Calculated properties

* interface between NaCl-type TiN(001) and fcc Rh(111), stacking from bottom to top, 11:16 coincidence cell, strain ≤ 1.2%, close-packed rows rotated by 4° from one crystal to the next: r²SCAN (remark: this method missed its lab check; an idealized interface; it has moments that may be an artifact) interfacial work of adhesion between the TiN underlayer and the Rh overlayer 2.13 J m-2
* N-terminated NaCl-type TaN(111)/fcc Rh(111) heterostructure, stacking from bottom to top, 3:4 coincidence cell, strain ≤ 0.1%, close-packed rows rotated by 30° from one crystal to the next: r²SCAN (remark: this method missed its lab check; an idealized interface; it has moments that may be an artifact; a lower structure may exist) interfacial work of adhesion between the TaN underlayer and the Rh overlayer 1.35 J m-2
* the C11b MoSi2(110) / 11 atomic planes of Ta-terminated rock-salt TaN(111) / C11b MoSi2(110) junction, listed from the bottom up, matched at 3:7:3 surface cells, strained by up to 3.3%, each crystal's close-packed rows turned from the last one's by 19° then 19°: RPBE (remark: the same calculation in r2SCAN missed its lab check; an idealized interface; a lower structure may exist) W_adh of the upper MoSi₂ on TaN 4.13 J m-2
* the fcc Al(111) / CsCl-type IrAl(110) junction, listed from the bottom up, matched at 13:7 surface cells, strained by up to 1.1%, close-packed rows parallel: RPBE (remark: the same calculation in r2SCAN missed its lab check; an idealized interface) Wa for IrAl over Al 2.36 J m-2
* coincidence interface of B20 CoSi(001) with TiN(001), lattices matched 4:9 by surface cells, in-plane rotation 0°, TiN lattice strained to fit by -2.4% and -2.4%: r²SCAN (remark: this method missed its lab check; an idealized interface; the interface was relaxed in a higher electronic state) work of adhesion 1.19 J m-2
* Al-terminated θ-CuAl2(110) / 6 atomic planes of rock-salt TiN(001) / Al-terminated θ-CuAl2(110) junction, stack listed bottom to top, 5:12:5 surface unit cells, maximum strain 2.8%, twist between close-packed rows of successive crystals 16° then 16°: GGA-PBEsol (remark: the same calculation in r2SCAN missed its lab check; an idealized interface; a lower structure may exist) W_adh of the upper CuAl₂ on TiN 1.30 J m-2
* the rock-salt TiC(001) / fcc Cu(111) junction, listed from the bottom up, matched at 3:5 surface cells, strained by up to 1.3%, each crystal's close-packed rows turned from the last one's by 14°: GGA-PBEsol (remark: the same calculation in r2SCAN missed its lab check; an idealized interface) interfacial work of adhesion between the TiC underlayer and the Cu overlayer 2.18 J m-2
* body-centred cubic W(110) contact with a 11-atomic-layer rocksalt-structure TiN(111) interlayer, N-terminated, bottom-up layer order, 10:9:10 surface-cell ratio, up to 1.3% applied strain, close-packed rows parallel: RPBE (remark: the same calculation in r2SCAN missed its lab check; an idealized interface) work of adhesion Wad of the interface between TiN and the top W layer 3.70 J m-2
* coincidence interface of Al3Sc(111) with Ti-terminated TiN(111), lattices matched 1:4 by surface cells, in-plane rotation 0°, TiN lattice strained to fit by -3.4% and -3.4%: RPBE (remark: the same calculation in r2SCAN missed its lab check; an idealized interface; the partner is strained, as a thick film wouldn't be) work of adhesion 3.43 J m-2
* hcp Ru(0001) / D022 Al3Hf(112) junction, stacking from bottom to top, 14:3 coincidence cell, strain ≤ 2.9%, close-packed rows rotated by 25° from one crystal to the next: GGA-PBEsol (remark: the same calculation in r2SCAN missed its lab check; an idealized interface) Wa for Al₃Hf over Ru 4.25 J m-2
* the Rh2Si-terminated MnP-type RhSi(101) / 4 atomic planes of hcp Ru(0001) / Rh2Si-terminated MnP-type RhSi(101) junction, listed from the bottom up, matched at 3:12:3 surface cells, strained by up to 2.8%, close-packed rows parallel, the two leads twinned: RPBE (remark: the same calculation in r2SCAN missed its lab check; an idealized interface) W_adh between Ru and the upper RhSi slab 3.00 J m-2
* bcc Mo(110) / D513 Pd2Al3(11-20) junction, stacking from bottom to top, 11:2 coincidence cell, strain ≤ 0.6%, close-packed rows rotated by 8° from one crystal to the next: GGA-PBEsol (remark: the same calculation in r2SCAN missed its lab check; an idealized interface) Wa for Pd₂Al₃ over Mo 3.44 J m-2
* the fcc Cu(111) / D022 Al3Ta(112) junction, listed from the bottom up, matched at 15:3 surface cells, strained by up to 2.4%, each crystal's close-packed rows turned from the last one's by 11°: r²SCAN (remark: this method missed its lab check; an idealized interface) Wa for Al₃Ta over Cu 2.91 J m-2
* fcc Rh(111) / one sheet of 2H-MoS2 / fcc Rh(111) junction, listed from the bottom up, matched at 4:3:4 surface cells, strained by up to 1.3%, each crystal's close-packed rows turned from the last one's by 30° then 30°, the two leads twinned, taking the sheet's zigzag rows: r2SCAN+rVV10 (remark: the same calculation in r2SCAN missed its lab check; an idealized interface; it has moments that may be an artifact) work of adhesion (between the 2H-MoS2 and the upper Rh) 1.72 J/m²
* Mo2N (fcc metal with ordered N in half of its octahedral holes)(001) / bcc W(110) junction, stacking from bottom to top, 3:8 coincidence cell, strain ≤ 2.7%, close-packed rows rotated by 8° from one crystal to the next: GGA-PBEsol (remark: the same calculation in r2SCAN missed its lab check; an idealized interface) interfacial work of adhesion between the Mo₂N underlayer and the W overlayer 4.16 J m-2
* coincidence interface of Al-terminated θ-CuAl2(001) with Ti(0001), 3:15 coincidence cell, rotation angle 15°, Ti strained by 0.1% and -3.6%: r²SCAN (remark: this method missed its lab check; an idealized interface; the partner is strained, as a thick film wouldn't be; the partner has distorted; the interface was relaxed in a higher electronic state) work of adhesion 3.26 J m-2